At the a mean-field microkinetic model on rev-vdW-DF2 (worse than guessing on published processes) level, thermal ALD of iridium from cyclopentadienylbis(ethylene)iridium(I) and H₂O on Ir(111) (doses: 10 Pa for 2 s then 100 Pa for 10 s, with 5 s purges) (remark: this model missed its lab check; the model has no sink for the precursor's carbon, so any that stays limits growth; no growth of Ir, with solid C favoured; that may be false, as this functional puts deposition too far uphill) shows a net Ir growth per cycle (100 °C) of 0.00 atoms/nm², a net Ir growth per cycle (200 °C) of 0.00 atoms/nm² and a net Ir growth per cycle (300 °C) of 0.00 atoms/nm².